Simulation summary

Within HSE, Ga2Au2Se3Te (C2) is found to have a mean Au-site bond distance (CN = 4) of 2.708 Å.

ZnNb4C2S (P-6m2) was studied in r²SCAN, where its calculated band gap Eg equals 0.00 eV.

Within HSE, RhRuCaP2 (I-4m2) is found to have a calculated band gap Eg of 0.00 eV.

Within HSE, Be4HgCdS6 (P3m1) (remark: without LO-TO splitting) is found to have a top zone-centre optical mode of 657 cm-1.

Within r²SCAN, Li3NaB2F10 (C2/m) (+0.5% isotropic strain within the (001) plane) is found to have an E_strain of 0.144 meV/atom and an average in-plane stress (tensile positive) of 0.430 GPa.

InZnTiHf (P4mm) was studied in DFT-LDA, where its calculated band gap Eg equals 0.00 eV.

Ag2SOH2 (Pmn2_1) was studied in GGA-PBEsol, where its E_form equals -0.28 eV/atom.

SnY2Ge (Pm) was studied in DFT-LDA, where its density of states N(E) averaged over approximately EF ± 0.4 eV equals 0.515 states/eV per atom and its highest Gamma-point phonon wavenumber of the calculated cell equals 204.5 cm-1.